DFT results

A surface Ti atom (bonded to 8 Si, and to F of the adsorbate; 0.1 Å above the adsorbate-free surface's top heavy atom) beside intact adsorbed MoF6 on bare C54-TiSi2(001) (coverage 0.64 per nm²) was studied in PBEsol ΔSCF on r²SCAN+rVV10 geometries (remark: its lab check passed, but had no case like this; the thin slab distorts; the surface is metastable, as it has a lower form; partly dissociated, with a bond stretched by over 18%; at best metastable, as a reacted form is lower; a bond of the surface opens), where its core-level Ti 2p3/2 binding-energy shift (relative to the substrate's own line) equals 0.81 eV.
A surface Ti atom (bonded to 5 N, and to N of the adsorbate; 0.2 Å above the adsorbate-free surface's top heavy atom) beside intact adsorbed NH2 on clean TiN(100) surface (at a coverage of 0.86/nm²) was studied in r²SCAN ΔSCF on r²SCAN+rVV10 geometries (remark: its lab check passed, but had no case like this), where its core-level Ti 2p3/2 binding-energy shift (relative to the substrate's own line) equals 0.65 eV, its initial-state part of the Ti 2p3/2 shift (relative to the substrate's own line) equals 0.62 eV and its final-state (screening) part of the Ti 2p3/2 shift (relative to the substrate's own line) equals 0.03 eV.
Within HSE06 ΔSCF on r²SCAN+rVV10 geometries, a Ti atom (bonded to 4 N) of gaseous tetrakis(diethylamido)titanium (Ti(NEt2)4) (isolated molecule) (remark: less sure for a transition metal in a compound) is found to have a core-level Ti 2p3/2 binding-energy shift (relative to Ti bonded to 4 Cl in gaseous TiCl4) of -4.58 eV.
Within HSE06 ΔSCF on r²SCAN+rVV10 geometries, a surface Ti atom (bonded to 5 O; 2.7 Å below the surface's top heavy atom; one of 3 alike) of chlorinated rutile TiO2(110), with 2.6 terminal Cl and 2.6 bridging Cl per nm² (remark: its lab check passed, but had no case like this; the substrate's Ti line converged slowly; less sure for a transition metal in a compound) is found to have a core-level Ti 2p3/2 binding-energy shift (relative to the substrate's own line) of -0.30 eV.